Simulation summary

PBEsol gives Ti8PbO9 (R3m) (middle pair) an average DOS within approximately ±0.4 eV of the Fermi level of 0.306 states/eV per atom and a pair association energy (negative favors association) of -0.740 eV. OFR2 predicts that NbHf3N4 (C2/c, No. 15) has an average DOS within approximately ±0.4 eV of the Fermi level of 0.305 states/eV per atom. v2-sregTM predicts that Al9CaSr4 (R-3m, No. 166) has an average DOS within approximately ±0.4 eV of the Fermi level of 0.438 states/eV per atom. PBEsol predicts that GaIrFeHf (F-43m, No. 216) has an average DOS within approximately ±0.4 eV of the Fermi level of 0.308 states/eV per atom.